Calculated properties

crystal  symmetry  functional  result  experiment
ordered Mg0.75Hg0.25  Pm-3m  DFT (r2SCAN)  theoretical band gap 0.00 eV  Mg0.75Hg0.25 (hP8 (Na3As), P63/mmc): band gap = 0 eV (a metal, no gap)
sodium palladium scandium oxide Na6PdSc2O7  P-1  the Bethe-Salpeter equation (on r2SCAN's bands)  BSE binding energy of the lowest singlet exciton 2.218 eV; exciton singlet–triplet splitting 438.6 meV; energy difference ΔE between the first non-dark singlet state and the lowest singlet state 1522 meV; energy offset ΔE of the lowest optically bright exciton from the lowest singlet state 1699 meV  -